gaseous MnCp(CO)2(OH2), name: aquadicarbonyl(cyclopentadienyl)manganese / ωB97M-V//ωB97X-D3(BJ) / Mn 3d share of the orbital emptied by vertical ionization 78 % / C 2p share of the orbital emptied by vertical ionization 14 % / O 2p share of the orbital emptied by vertical ionization 6 % / root-mean-square radius of the orbital emptied by vertical ionization 1.3 Å